Calculated properties

Calculations on the (110) surface of CaPtP (Pmc21) (7.7 Å film) with HSE06 yield a computed smallest valence-to-conduction band gap at the same k-point of 0.338 eV. Calculations on a (010) slab of orthorhombic CrMoAs2 (Pmc21, no. 26) (6.2 Å film) with PBEsol yield an electronic density of states near the Fermi level (within about 0.2 eV) of 0.871 states/eV per atom. Calculations on As substituting for S (site 1 of 8) in Hf2ZrNbS8 (P3m1) (1 in 24) with PET-OMat-S (machine-learned potential) (remark: doubtful: it includes the strain energy of another functional's geometry) yield a substitution energy E_sub of 2.8 eV. With HSE06, we obtain for a neutral zinc-on-tellurium antisite defect (Zn_Te) in rhombohedral CdZnSeTe (R3m, no. 160) (28-atom cell) an average outward relaxation of the first-neighbor shell around the defect of -0.217 Å and a maximum atomic displacement in the host lattice of 0.550 Å. With PBEsol, we obtain for a neutral Si-on-Co antisite in CoIrSi4 (P4/mmm) (24-atom cell, from the pure elements) a defect formation energy of 2.5 eV. With rev-vdW-DF2, we obtain for the (010) surface of HfSb2 (Pnnm) (11.2 Å film) an electronic density of states near the Fermi level (within about 0.2 eV) of 0.671 states/eV per atom. Calculations on triclinic ZrTiMoO6 (P1, no. 1) with PBEsol+DMFT yield a maximum long-time d-shell magnetic moment in the paramagnetic phase of 1.677 μ_B and a maximum short-time (τ = 0) d-shell moment of 2.144 μ_B. With PBEsol, we obtain for a (110) slab of tetragonal Fe2PtPdNi2 (P4/mmm, no. 123) (7.4 Å film) a work function Φ of 4.9 eV. Calculations on a free-standing 2D crystal of hexagonal YFBr2 (P63/mmc, no. 194) (2 layers) with LDA yield an ionization potential (IP) of 7.6 eV. Calculations on a (010) slab of orthorhombic Nb8Ir (Fmmm, no. 69) (9.7 Å film) with PET-OMAD-S (machine-learned potential) yield a surface energy of 2.7 J/m². Calculations on orthorhombic ScNi5Ga7 (Imm2, no. 44) with r2SCAN yield a lattice constant a of 4.987 Å, a b-axis lattice constant of 8.489 Å and a length of lattice vector c of 8.252 Å. Calculations on a neutral chlorine-on-selenium antisite defect (Cl_Se) in monoclinic C3Se2Cl4 (P21/m, no. 11) (36-atom cell) with LDA yield a cell spin magnetic moment of 1 μ_B and a maximum spin magnetic moment on a single atom of 0.288 μ_B.